sandwich of non-crystalline Al2O3 between TaN(001) slabs (oxygen content raised by 4.8 atoms per nm²), N atom (bonded to 6 Ta at 2.17 to 2.29 Å; bonded to the added Ta; in the electrode's outer plane) at Ta on Al's site (2.4 Å into the amorphous Al2O3 from the electrode's outer plane) in a stack
functional: LAK ΔSCF on r2SCAN geometries
remark: atoms' shifts narrowly missed their lab check; one small model of the interface; the stack has a lower, rebuilt form
N 1s BE (vs. EF, calibrated to one measured line): 397.79 eV
EB(N 1s) − mean EB(N 1s, defect-free electrode interior): -0.31 eV

a-In–Ga–Zn–O with cation ratio In:Ga:Zn = 1:4:1, O atom (bonded to 3 In and 1 Ga; 3.10 Å from the defect) at an O vacancy holding two H (charge 0; as two H on metals; the missing O was bonded to 1 In, 1 Ga and 2 Zn; nearest metals Zn at 1.9 Å, Zn at 2.0 Å, In at 2.2 Å, Ga at 2.3 Å and Ga at 3.6 Å)
functional: LAK on r2SCAN geometries
remark: such values missed their lab check; a learned potential made the glass; includes a lasting rearrangement of the glass
C_Q (e²qQ/h) of ¹⁷O: 1.85 MHz

Si(100)-(2×1), with one H on each dimer atom, O atom (in C4H10O2Sb; bonded to C and Sb; one of 2 alike) of the adsorbed product of the step Si-H* + Sb(OEt)3 → Si-Sb(OEt)2* + EtOH, coverage 0.85 per nm²
functional: r2SCAN ΔSCF on r2SCAN+rVV10 geometries
remark: its lab check passed, but had no case like this; the product may have lower forms; less sure, as electrons probably drifted into a level that the hole pulls down
O 1s core ionization energy (relative to the vacuum level of the surface with no adsorbate, calibrated using one experimental peak): 535.67 eV

the reaction ScCp2Cl* → Sc(cyclo[CCHCHCHCH])CpCl* + H* on Al/Sc-terminated Al3Sc(111) precovered with 15.3 Al per nm², 2.03 nm² cell
functional: RPBE//rev-vdW-DF2
remark: the surface itself rearranges; it binds differently on the clean surface
change in transition-state energy from the clean surface, with both energies relative to the gas: 0.10 eV

loss of one H atom from adsorbed COOH to the Rh(211) surface, leaving CO2* and H*, at a CO precoverage of 5.6 per nm², 1.07 nm² cell
functional: rev-vdW-DF2
remark: this method missed its lab check on clean surfaces' barriers; the barrier may be too high, as the path starts above the reactants' lowest state; it binds differently on the clean surface
change in transition-state energy from the clean surface, with both energies relative to the gas: 0.27 eV

t-HfO2 (101) slab in vacuum (P42/nmc, 5 cation layers), indexed on a 3.6 × 3.6 × 5.2 Å cell, with 4 × (O replaced by NH) on each face per 45 Å² cell
functional: r2SCAN on r2SCAN+rVV10 geometries
remark: not checked against measurements; the bare film is only metastable; it may have no barrier to the lower form; only metastable
ΔE per O → NH substitution vs. the bare slab (NH3 in, H2O out, negative if favorable): 1.141 eV

gaseous AsMe2(NiPr2), name: (diisopropylamino)dimethylarsine
functional: binary-encounter-Bethe (BEB) theory on Hartree-Fock orbitals with an ωB97M-V threshold
remark: not checked against measurements
Maxwellian electron-impact ionization rate coefficient at Te = 2 eV: 9.8e-16 m³/s
Maxwellian electron-impact ionization rate coefficient at Te = 3 eV: 6.4e-15 m³/s
Maxwellian electron-impact ionization rate coefficient at Te = 5 eV: 3.8e-14 m³/s
Maxwellian electron-impact ionization rate coefficient at Te = 10 eV: 1.9e-13 m³/s

gaseous Ir(OMe), name: methoxoiridium
functional: G0W0@ωB97X-D3(BJ)//ωB97X-D3(BJ)
remark: not checked against measurements
electron binding energy of occupied level 1, numbered downward from the highest with degenerate levels taken together: 7.9 eV
electron binding energy of occupied level 2, numbered downward from the highest with degenerate levels taken together: 8.5 eV
electron binding energy of occupied level 3, numbered downward from the highest with degenerate levels taken together: 8.7 eV
electron binding energy of occupied level 4, numbered downward from the highest with degenerate levels taken together: 8.8 eV
electron binding energy of occupied level 5, numbered downward from the highest with degenerate levels taken together: 9.1 eV
electron binding energy of occupied level 6, numbered downward from the highest with degenerate levels taken together: 9.6 eV

the aqueous equilibrium [Cr(H3SiO4)(H2O)5]²⁺ ⇌ [Cr(H3SiO4)(OH)(H2O)4]⁺ + H⁺, ligand, in any protonation state: silicate
functional: ωB97M-V/SMD//B3LYP-D4 with no outer waters and a literature proton hydration energy
remark: this method missed its lab check; the method's mean absolute error on like measurements is 4.1 log units
ionisation constant pKa at 25 °C: -2.0
ΔG°_rxn(25 °C): -11.3 kJ/mol

Ge(110), H-capped at every top Ge atom, with Br in place of 6.6 H per nm², 1.36 nm² cell
functional: r2SCAN+rVV10
remark: this method missed its lab check on level shifts
Ev of the slab's upper half relative to E_vac: -5.70 eV
LUMO energy of the top half of the slab with respect to the vacuum level: -4.69 eV

crystalline InAlP2 (P-4m2) with 6.8×10²⁰ cm⁻³ of C impurities at 6.25% Al-site occupancy, ordered alloy, periodic array of neutral dopants, at the undoped r2SCAN lattice, site symmetry m, no spin-orbit coupling
functional: DFT-r2SCAN
remark: not checked against measurements; another form is close in energy, and other methods may prefer it
VBM energy of the doped crystal relative to the pristine VBM, after alignment at the host cores: 0.054 eV
band-unfolding weight of the VBM state: 77 %
fraction of the valence band edge state on carbon: 0.9 %
exchange splitting of the valence band maximum (minority minus majority spin): 0.034 eV
energy shift of the bottom of the conduction band on doping, with the cores of the host atoms lined up: 0.091 eV
conduction-band-edge spectral weight after doping: 75 %

a-InZnO (In:Zn = 1:2), Zn atom (bonded to 4 O; 3.68 Å from the defect) at interstitial H (charge -1; as H on metal; nearest metals Zn at 1.6 Å, Zn at 1.7 Å, In at 2.8 Å, Zn at 2.8 Å and Zn at 3.3 Å)
functional: DFT-r2SCAN
remark: not checked against measurements; a learned potential made the glass; usually not the lowest form at this charge; without the cell's charged background, about 0.2 eV higher per unit of positive charge; with the core hole its sign may differ
initial-state Zn 1s core-level binding energy shift relative to the Zn average in the defect-free film: 0.16 eV
Zn 1s binding energy shift without final-state effects, relative to the same atom in the absence of the defect: -0.12 eV

a-InGaO (In:Ga = 2:1), O atom (neighbours Ga at 1.89 Å (which has 5 O), In at 2.11 Å (5 O), In at 2.27 Å (6 O), In at 2.40 Å (6 O)), defect-free, quenched sample 8, 1 eV broadening, energy scale calibrated to ZnO's measured peak
functional: r2SCAN with a full core hole
remark: not checked against measurements; a learned potential made the glass
peak absorption cross section at the oxygen K edge (1st peak out of 3): 1.03 Mb
O K-edge XAS intensity at the top of peak 2 of 3 (as a cross section): 0.77 Mb
peak absorption cross section σ_peak at the oxygen K edge (3rd peak out of 3): 0.64 Mb

SiH(SiH3)F-H + HO2⁻ reaction (aqueous Si-H oxidation, cluster model of Si), 3 further explicit waters, etchant at 1 mol/L, multistep oxidation
functional: ωB97M-V/SMD//B3LYP-D4
remark: this method missed its lab check
Eel(adduct intermediate) − Eel(separated reactants): -92.4 kJ/mol
electronic energy ΔE of the product complex referenced to the free reactants: -517.4 kJ/mol

am-InGaZnO4, O atom (bonded to 1 In, 1 Ga and 1 Zn; 2.86 Å from the defect) at an O vacancy with one H 2.4 Å away (charge -1; as H on metal; the missing O was bonded to 3 In and 1 Ga; the metals nearest to the vacant site are Ga at 1.4 Å, In at 1.9 Å, In at 2.1 Å, In at 2.5 Å and Ga at 3.4 Å)
functional: DFT-r2SCAN
remark: not checked against measurements; a learned potential made the glass; it may ionize in a larger cell; metals trap two of the electrons, and in HSE06 such forms are almost never as stable as charge +1; without the cell's charged background, about 0.2 eV higher per unit of positive charge; with the core hole its sign may differ
initial-state O 1s core-level binding energy shift relative to the O average in the defect-free film: -0.42 eV
O 1s binding energy shift without final-state effects, relative to the same atom in the absence of the defect: -0.09 eV

borosilicate glass (BSG) with 4 B atoms per 15 Si atoms (Si30B8O72 cell), one N2 molecule, at one cell's lowest site, centred 3.4 Å from the nearest atom of the undisturbed glass, closest contact N to O 3.21 Å
functional: r2SCAN+rVV10
remark: not checked against measurements; the glass is a bond-switching model
binding energy of the dissolved species in the host (free gas as zero, negative if bound): -0.28 eV
zero-point energy correction to the solution energy: 0.01 eV

α-cristobalite SiO2(101) with 4.9 single silanols per nm², C atom (in C2H6OSSb; bonded to 3 H and C) of the adsorbed product of the step O-Sb(OEt)2* + H2S → O-Sb(OEt)(SH)* + EtOH (earlier: Sb(OEt)3 binds at O-H and loses OEt as EtOH), coverage 0.61 per nm²
functional: r2SCAN ΔSCF on r2SCAN+rVV10 geometries
remark: not checked against measurements; the product may have lower forms; less sure, as electrons probably drifted into a level that the hole pulls down
core-level C 1s binding-energy shift (relative to C bonded to 3 H and C in gaseous Sb(OEt)3): -0.13 eV
final-state (screening) part of the C 1s shift (relative to C bonded to 3 H and C in gaseous Sb(OEt)3): -0.64 eV

hafnium(IV) carbide (Fm-3m, cubic), niobium diffusion by exchange with a vacancy, on Hf's site, paired with a vacancy of Hf
functional: DFT-r2SCAN
remark: not checked against measurements; activation energies built on it missed their lab check
activation energy for migration in three dimensions: 6.22 eV
highest saddle-point energy for solute jumps, relative to the most stable solute–vacancy pair: 6.22 eV

short-circuited V(001)/KNbO3(001)/V(001) capacitor with a tetragonal P4mm film, 17 cation planes thick, ending in KO, bcc V strained to fit the film, started as one domain, polarity named as it started
functional: LDA on r2SCAN+rVV10 geometries
remark: not checked against measurements; the electrode is strained by up to 5.8%; the film split into two opposed domains, so its polarization and field are only means; sensitive to the k-mesh; carriers spilled into the film in r2SCAN+rVV10, so barriers and fields reflect a pinned band edge, not the interface; rough, as the potential in the film isn't linear
out-of-plane internal field E_int in the film (positive if parallel to the polarization): 0.0 MV/cm

ditantalum carbide (P-3m1, trigonal), indium diffusion by exchange with a vacancy, on Ta's site, paired with a vacancy of Ta
functional: DFT-r2SCAN
remark: not checked against measurements
binding energy of the solute–vacancy pair (positive values mean binding): 1.01 eV

vacant O site with NH introduced, near the interface of amorphous Al2O3 on amorphous SiO2, 1.2 Å into the amorphous Al2O3 from interface 1
functional: DFT-HSE06
remark: one site in one model; a nearby site is lower; a lower state of another sort isn't counted; includes a wider rearrangement of the stack; a lower structure may be missing; the passivant doesn't stay bonded at the defect; the defect moves or rebonds away from this site; an unsure charge correction; not checked against measurements
binding energy with respect to a gas-phase NH radical (positive when bound) for EF at the valence band edge of amorphous Al2O3: 2.43 eV

gaseous TiCl3(hfac), name: trichloro(hexafluoroacetylacetonato)titanium
functional: G0W0@ωB97X-D3(BJ)//ωB97X-D3(BJ)
remark: not checked against measurements
electron binding energy of occupied level 7, numbered downward from the highest with degenerate levels taken together: 13.2 eV
electron binding energy of occupied level 8, numbered downward from the highest with degenerate levels taken together: 13.2 eV
electron binding energy of occupied level 9, numbered downward from the highest with degenerate levels taken together: 13.5 eV
electron binding energy of occupied level 10, numbered downward from the highest with degenerate levels taken together: 13.6 eV
electron binding energy of occupied level 11, numbered downward from the highest with degenerate levels taken together: 15.5 eV
electron binding energy of occupied level 12, numbered downward from the highest with degenerate levels taken together: 15.8 eV

bare (001)-oriented monoclinic ZrO2 surface, etch step *Zr + *OH + HBr(g) → *Zr-Br + H2O(g) (HBr turning OH into H2O; once the site has reacted with 1 HBr), 1.07 nm² cell
functional: r2SCAN+rVV10
remark: the path doesn't form the gaseous product; the surface is metastable, as it has a lower form
change in the slab's outward dipole per simulation cell on going from the unreacted surface to the saddle point: -0.16 e Å

α-aluminum(III) oxide (R-3c, rhombohedral), cobalt interstitial defect, charge +1, spin 1, about S6 symmetry, nucleus: Al with 6 O at 1.83 to 2.03 Å, 2.81 Å from the atom with the most spin, mean of 6 alike
functional: r2SCAN on HSE06 geometries
²⁷Al nuclear quadrupole coupling constant (NQCC): 1.89 MHz
N↑ − N↓ in the atom's Voronoi cell: -0.002 electrons

bare Ir(111) surface, band of the umbrella of CH3 bonded to C (2 modes per cell) at the reacting site before the step ZnEt* → Zn* + Et* (earlier: ZnEt2 dissociates at its bond to Et), 1.0 nm² cell
functional: rev-vdW-DF2
remark: not checked against measurements
IR intensity per cell with the field normal to the surface: 2.6 km/mol

a-InGaO (In:Ga = 1:5), O atom (bonded to 1 In and 2 Ga; 2.64 Å from the defect) at an O vacancy holding one H (charge -1; as H on metal; the missing O was bonded to 1 In and 2 Ga; nearest metals Ga at 1.6 Å, In at 1.7 Å, Ga at 2.2 Å, Ga at 3.3 Å and In at 3.4 Å)
functional: HSE06 on r2SCAN geometries
remark: such values missed their lab check; a learned potential made the glass; metals trap two of the electrons, and in HSE06 such forms are almost never as stable as charge +1; includes a lasting rearrangement of the glass
C_Q (e²qQ/h) of ¹⁷O: 6.11 MHz

amorphous Ga-Zn oxide (Ga:Zn = 1:1), Zn atom (bonded to 4 O at 1.93 to 2.05 Å), defect-free, quenched sample 6
functional: DFT-r2SCAN
remark: such values missed their lab check; a learned potential made the glass
C_Q (e²qQ/h) of ⁶⁷Zn: 18.9 MHz
electric field gradient asymmetry parameter: 0.40

reaction in water in which H2O2, acting with the F⁻ anion, oxidizes the Ge–Si bond of GeH3-SiH3 (a molecular model of SiGe), 3 further explicit waters, etchant at 1 mol/L, its parts already together, multistep oxidation
functional: ωB97M-V/C-PCM//B3LYP-D4
remark: this method missed its lab check
relative Gibbs energy of the post-reaction complex (25 °C, separated reactants as zero): -389.4 kJ/mol

TaN(0001) (θ phase), NH-terminated with every next-layer N site filled by NH, reaction N-TaCl4* + NH2 → N-TaCl3(NH2)* + Cl (ligand's substitution by a radical; following N-H* + TaCl5 → N-TaCl4* + HCl; the grafted Ta is bonded to one N of the surface), 0.89 nm² cell
functional: r2SCAN+rVV10
d(Ta–N) at the TS (bond formed): 1.97 Å
R(Ta-Cl) in the transition-state geometry, bond broken: 3.17 Å
lower bound on the size of the imaginary frequency along the reaction coordinate at the TS: 103 cm^-1

amorphous In-Zn oxide (In:Zn = 2:1), Zn atom (bonded to 4 O; 3.95 Å from the defect) at an O vacancy holding two H (charge +2; as one H on metal and a hydroxyl; the missing O was bonded to 2 In and 2 Zn; nearest metals Zn at 2.2 Å, In at 2.2 Å, Zn at 2.3 Å, In at 2.6 Å and In at 2.9 Å)
functional: DFT-r2SCAN
remark: not checked against measurements; a learned potential made the glass; includes a lasting rearrangement of the glass; without the cell's charged background, about 0.2 eV higher per unit of positive charge; with the core hole its sign may differ
initial-state Zn 1s core-level binding energy shift relative to the Zn average in the defect-free film: -0.32 eV
Zn 1s binding energy shift without final-state effects, relative to the same atom in the absence of the defect: -0.11 eV

CdTe (F-43m) with As on 3.12% of the Te sites (4.5×10²⁰ cm⁻³), periodic array of neutral dopants, at the undoped r2SCAN+rVV10 lattice, no spin-orbit coupling
functional: LAK on r2SCAN geometries
remark: not checked against measurements
Fermi level depth below the valence band maximum (undoped host, rigid-band approximation, same hole concentration): 0.126 eV
g(EF) of the undoped host in the rigid-band model at equal hole concentration: 5.5e+21 per eV per cm³

zircon-type ZrSiO4, fluorine incorporated on the oxygen sublattice, net spin 1 μB at charge 0 and 0 μB at charge -1, in a metastable form at charge 0
functional: DD-r2SCAN
remark: one charge is never the lowest (negative U); such values missed their lab check
reorganisation energy λ for q = 0, starting at the q = -1 equilibrium geometry: 1.92 eV
S (q = 0, from the q = -1 geometry): 37
ħΩ (charge 0, 0/-1 configuration coordinate): 47 meV
reorganisation energy λ for q = -1, starting at the q = 0 equilibrium geometry: 1.81 eV
S (q = -1, from the q = 0 geometry): 28
ħΩ (charge -1, 0/-1 configuration coordinate): 61 meV